With DFT-PBEsol, we obtain for MgBe2Zn2S5 [R3m] a lowest ω_opt(Γ) (< 0 if imaginary) of 45.80 cm^-1, a ⟨ε_∞⟩ of 5.388, a mean κ_lat (T = 300 K) of 15.72 W/m-K, a phonon thermal conductivity perpendicular to the c-axis at room temperature of 20.04 W/m-K, a lattice thermal conductivity (κ_xx + κ_yy + κ_zz)/3 at room temperature with one isotope per element of 16.46 W/m-K and a long-wavelength index of refraction (isotropic average) of 2.321.
Calculations on D022 niobium trialuminide (-2.4% isotropic strain within the (110) plane) with MACE-MPA-0 (machine-learned potential) yield a lowest ω_opt(Γ) (< 0 if imaginary) of 212.8 cm^-1.